{"compound": "Bi4MnS7", "space_group": "C2/m", "method": "HSE06", "theoretical least direct gap [eV]": 1.74}
{"compound": "indium gallium selenide InGaSe₃", "space_group": "No. 9", "method": "r²SCAN+rVV10 shifted to the HSE06 gap", "theoretical onset above band gap [eV]": 0.17, "onset of direct absorption at 10 per μm [eV]": 2.75, "direct absorption at 589 nm [per μm]": 2.0, "efficiency of an ideal solar cell 0.5 μm thick by direct absorption [%]": 22.9}
{"compound": "sodium gallium sulfide NaGaS₃", "space_group": "No. 4", "method": "HSE06", "theoretical least direct gap [eV]": 3.28, "theoretical band gap with spin-orbit coupling [eV]": 2.94}
{"compound": "barium iridium fluoride BaIrF₆", "space_group": "No. 166", "method": "r2SCAN", "net moment [μB/atom]": 0.12}
{"compound": "C₅H₇N₃OS₂", "space_group": "No. 2", "method": "r²SCAN+rVV10", "electron density of states mass [m_e]": 3.3, "effective density of conduction states at 300 K [per cm³]": 1.5e+20, "distance to the next conduction band [eV]": 0.15, "hole mass [m_e]": 3.4, "hole density of states mass [m_e]": 3.2, "effective density of valence states at 300 K [per cm³]": 1.4e+20}
{"compound": "ordered K₀.₅Li₀.₅CuTe", "space_group": "No. 12", "method": "r2SCAN", "electrons per atom (filled shells, K 3p)": 6.0, "band centre from the valence band top (filled shells, K 3p) [eV]": -15.07, "electrons per atom (filled shells, Cu 3d)": 9.8, "band centre from the valence band top (filled shells, Cu 3d) [eV]": -2.64, "electrons per atom (filled shells, Te 5s)": 1.8, "band centre from the valence band top (filled shells, Te 5s) [eV]": -11.56}
{"compound": "Y₂Rh₄Sn₃ intermetallic", "space_group": "No. 64", "method": "r2SCAN", "unscreened plasma energy of free electrons [eV]": 2.95, "least unscreened plasma energy over polarisations [eV]": 2.44, "lowest plasmon [eV]": 13.98, "plasmonic quality −ε1/ε2 at 633 nm": 0.01, "sunlight absorbed by an opaque piece [%]": 43, "daylight through a 10 nm film [%]": 26}
{"compound": "Y2ScPtAu2In3", "space_group": "Amm2", "method": "r2SCAN", "colour CIELAB (L*)": 77, "colour CIELAB (a*)": -2, "colour CIELAB (b*)": 5, "colour CIELAB (C*)": 6}